crystal	system	theory	molecular dipole moment [D]
gaseous PCl2(OEt)	name: dichloro(ethoxy)phosphine	ωB97M-V without VV10//ωB97X-D3(BJ)	2.23